Computed values

We ran PBE on a (010) slab of ScNiSi (Pnma) (6.0 Å thick layer) and found that its workfunction is 4.18 eV.
We ran PBEsol on a (010) slab of zinc germanium dinitride (P21/c) (6.4 Å thick layer) and found that its calculated energy gap is 1.54 eV. In experiments on bulk ZnGeN2 (Pna21), the band gap is 3.2 eV.